{"compound": "wurtzite AlN", "space_group": "P63mc", "system": "Ca on Al's site next to S on N's site, charge +1, spin 1/2, about Cs symmetry, nucleus: Al with 4 N at 1.85 to 1.97 Å, 1.97 Å from the atom with the most spin", "method": "HSE06", "²⁷Al quadrupolar coupling constant [MHz]": 11.0, "quadrupolar asymmetry parameter η_Q": 0.64, "spin density integrated over the atom's Voronoi cell [electrons]": -0.002, "integrated s spin density inside the atomic PAW sphere [electrons]": -0.002, "site-projected net spin of p character (PAW sphere) [electrons]": -0.005, "d-orbital spin population in the atom's PAW sphere [electrons]": 0.003}
{"compound": "theta-Al2O3", "space_group": "C2/m", "system": "N on O's site next to interstitial H, charge +1, spin 1/2, on the O site with 3 Al at a mean 1.79 Å, about C1 symmetry, nucleus: Al with 5 O at 1.87 to 2.03 Å and 1 N at 1.91 Å, 1.91 Å from the atom with the most spin", "method": "PBEsol on HSE06 geometries", "remark": "this charge is never the stable one", "²⁷Al quadrupolar coupling constant [MHz]": -6.74, "spin density integrated over the atom's Voronoi cell [electrons]": -0.001}